Calculated properties

compound	system	method	remark	result
pristine W(100)	one impact of a neutral 25 eV He atom, incident along the normal, on a line that passes 1.87 Å from W at the top and 0.60 Å from W 1.5 Å below the top, slab at 0 K	r²SCAN molecular dynamics	one trajectory, not a mean	kinetic energy of the retained atoms at the end of the 96 fs run 0.88 eV; increase in potential energy at the end of the 96 fs run 1.03 eV; energy extracted by the damping forces emulating the rest of the solid over the whole 96 fs run 0.07 eV
pristine Pt(111)	one impact of a neutral 6.8 eV Xe atom, incident axis tilted 30° from the surface normal, two top-layer Pt atoms 1.00 and 1.90 Å off axis, slab T = 0 K	r²SCAN molecular dynamics	one trajectory, not a mean	kinetic energy of the retained atoms at the end of the 406 fs run 1.82 eV; increase in potential energy at the end of the 406 fs run 1.36 eV; energy extracted by the damping forces emulating the rest of the solid over the whole 406 fs run 1.56 eV